DFT results

| compound | space group | theory | remark | net magnetization [μ_B/atom] |
|---|---|---|---|---|
| VNi3P3 | Cmc21 | r2SCAN+rVV10 | - | 0.00 |
| monoclinic KAl₂SbO₆ | P2/m, No. 10 | r²SCAN | - | 0.00 |
| trigonal BiNbSbSe₆ | P3m1, No. 156 | r2SCAN+rVV10 | the magnetic order is undecided | 0.00 |
| Ru2VO7 | P21/c | r2SCAN+rVV10 | - | 0.00 |
| hexagonal TlFeO₃ | P6₃/mmc, No. 194 | r2SCAN+rVV10 | - | 0.00 |
| orthorhombic La₂V₂Ge₃ | Ima2, No. 46 | r²SCAN | - | 0.43 |
| monoclinic PtO(SO₄) | P2₁/c, No. 14 | r2SCAN+rVV10 | - | 0.00 |
| monoclinic Bi₂CoSnO₆ | P2₁, No. 4 | r2SCAN+U+rVV10 | - | 0.00 |